DFT (r2SCAN) run on rhombohedral CoFe₃Zr₂ (R3̄m) finished: mean atoms-in-molecules (AIM) charge on Zr = 1.34 e, mean atoms-in-molecules (AIM) charge on Fe = -0.59 e, mean atoms-in-molecules (AIM) charge on Co = -0.89 e
DFT (r2SCAN) run on RhIrTaO6 (P42nm) finished: Ir spin moment magnitude (with SOC) = 0.31 μB, total ms (with SOC) = 0.88 μB per formula unit
DFT (r2SCAN) run on trigonal In₂La₂PdRh₃ (P3m1) finished: real part of the dielectric constant at a wavelength of 633 nm = 0.35, ε2 at 633 nm = 17
r2SCAN+rVV10 run on tetragonal Ca₂InOSr (P4/mmm) finished: mean atoms-in-molecules (AIM) charge on Sr = 1.28 e, mean atoms-in-molecules (AIM) charge on Ca = 1.34 e, mean atoms-in-molecules (AIM) charge on In = -2.38 e, mean atoms-in-molecules (AIM) charge on O = -1.58 e
r2SCAN+rVV10 run on monoclinic Br₂ClHRb₄ (P2/m) finished: energy above the ground-state hull = 20 meV per atom, cohesive energy Ec = 2.85 eV atom⁻¹, mass density = 3.11 g/cc
DFT (r2SCAN) run on orthorhombic AuBaSrZn (Amm2) finished: spectral reflectance R(λ) at 450 nm = 48 %, spectral reflectance R(λ) at 550 nm = 58 %, spectral reflectance R(λ) at 633 nm = 63 %, spectral reflectance R(λ) at 650 nm = 64 %
DFT (r2SCAN) run on orthorhombic CsNbO₆W (Imma) finished: me* = 1.00 m0
DFT (r2SCAN) run on tetragonal AuF₄K (I4/mcm) finished: mn* parallel to the (001) plane = 8.2 m0, electron effective mass along [001] = 2.5 m0
DFT (r2SCAN) run on cubic CrMnTaW (F4̄3m) (remark: metallic, and in good metals electrons carry most of the heat) finished: K/μ = 2.09, longitudinal wave velocity = 5.65 km s⁻¹, shear wave velocity = 3.06 km s⁻¹, Debye velocity = 3.41 km s⁻¹, θD = 423 K, minimum phonon thermal conductivity = 1.1 W m-1 K-1
DFT (r2SCAN) run on trigonal C₂ScSn₂Zr₃ (P3m1) finished: Sc 3d contribution to N(EF) in states per eV per Sc atom = 0.38, Zr 4d contribution to N(EF) in states per eV per Zr atom = 0.58, Sn 5s contribution to N(EF) in states per eV per Sn atom = 0.021, Sn 5p contribution to N(EF) in states per eV per Sn atom = 0.22, C 2p contribution to N(EF) in states per eV per C atom = 0.061
r2SCAN+rVV10 run on trigonal Co₂La₆Pt (P3̄1m) finished: L* = 78, CIELAB red-green coordinate a* = 0.00, color parameter b* = -2, chroma C* = 2
DFT (r2SCAN) run on cubic Cr₄Se₈Si (F4̄3m) finished: second-order elastic constant C11 = 89.9 GPa, second-order elastic constant C12 = 38.9 GPa, second-order elastic constant C44 = 33.2 GPa